At the DFT (r2SCAN) level, CaCu₄As₂ in P4₂/mnm, No. 136 shows a N(E_F) of 0.19 per eV per atom.